Calculations on a 4-atom Sb cluster on bare θ-TaN(0001), ending in Ta (lowest flat-lying form) with PBEsol yield a minimum Sb-Sb interatomic distance in the cluster of 3.42 Å, a shortest adsorbate–Ta(surface) distance of 2.81 Å, a net atomic charge summed over the cluster, Bader method of -1.70 e, a total Hirshfeld spin moment of the cluster of 0.0 Bohr magnetons and a cluster–substrate binding energy excluding the relaxation of the detached cluster (positive = bound) of 17.50 eV.
Calculations on a 5-atom Sb cluster on hydroxylated monoclinic HfO2(-111), with 2.3 terminal OH and 2.3 bridging OH per nm² (lowest flat-lying form) with r2SCAN+rVV10 yield a minimum Sb-Sb interatomic distance in the cluster of 2.72 Å, a shortest adsorbate–O(surface) distance of 2.19 Å, a net atomic charge summed over the cluster, Bader method of 0.23 e, a total Hirshfeld spin moment of the cluster of 0.8 Bohr magnetons and a cluster–substrate binding energy excluding the relaxation of the detached cluster (positive = bound) of 2.03 eV.